Simulation summary

- monoclinic hafnium dioxide [#14], complex of a substitutional Mg impurity at the Hf site and a substitutional C impurity at the O site, charge 0, spin 1, on the O site with 3 Hf at a mean 2.08 Å, about C1 symmetry, nucleus: Mg with 6 O at 1.99 to 2.31 Å and 1 C at 2.36 Å, part of the defect, 2.36 Å from the atom with the most spin: PBEsol on HSE06 geometries (remark: the ground state is unsure; the sign means little, as η is near 1) quadrupole coupling eQVzz/h of ²⁵Mg 3.75 MHz
- magnesia, complex of an O vacancy and a substitutional N impurity at the O site, charge 0, spin 1/2, about C2v symmetry, nucleus: Mg with 5 O at 2.02 to 2.10 Å, 3.12 Å from the atom with the most spin, mean of 2 alike: HSE06 quadrupole coupling eQVzz/h of ²⁵Mg 6.17 MHz, field-gradient asymmetry η 0.15, net spin on the atom (in its Voronoi cell) 0.125 electrons, net s spin on the atom (in its PAW sphere) 0.005 electrons, net p spin on the atom (in its PAW sphere) 0.007 electrons, net d spin on the atom (in its PAW sphere) 0.003 electrons
- theta-aluminium oxide [#12], complex of a substitutional Si impurity at the Al site and a substitutional Mg impurity at the Al site, charge -1, spin 1/2, on the Al site with 4 O at a mean 1.77 Å and the Al site with 6 O at a mean 1.93 Å, about C1 symmetry, nucleus: Mg with 6 O at 2.00 to 2.13 Å, part of the defect, 3.36 Å from the atom with the most spin: r²SCAN on HSE06 geometries (remark: this charge is never the stable one) quadrupole coupling eQVzz/h of ²⁵Mg -4.96 MHz, net spin on the atom (in its Voronoi cell) 0.000 electrons
- h-boron nitride [#194], substitutional Mg impurity at the B site, at the measured lattice, charge +1, spin 1, about C3v symmetry, nucleus: Mg with 4 N at 1.99 to 2.11 Å, part of the defect, 1.99 Å from the atom with the most spin: PBEsol on HSE06 geometries quadrupole coupling eQVzz/h of ²⁵Mg -10.4 MHz, net spin on the atom (in its Voronoi cell) 0.005 electrons
- aluminum nitride, complex of a H interstitial and a substitutional Mg impurity at the Al site, charge -1, spin 1/2, about Cs symmetry, nucleus: Mg with 4 N at 2.02 to 2.05 Å, part of the defect, 2.32 Å from the atom with the most spin: HSE06 (remark: this charge is never the stable one) quadrupole coupling eQVzz/h of ²⁵Mg 2.31 MHz, field-gradient asymmetry η 0.41, net spin on the atom (in its Voronoi cell) -0.002 electrons, net p spin on the atom (in its PAW sphere) -0.001 electrons
- β-Si3N4 [P63/m], Mg on Si's site next to Si on N's site, charge 0, spin 1/2, on the N site with 3 Si at a mean 1.73 Å, about Cs symmetry, nucleus: Mg with 3 N at 2.12 to 2.18 Å and 1 Si at 2.45 Å, part of the defect, 2.53 Å from the atom with the most spin: DD-PBE0 on HSE06 geometries quadrupole coupling eQVzz/h of ²⁵Mg -17.1 MHz, net spin on the atom (in its Voronoi cell) 0.133 electrons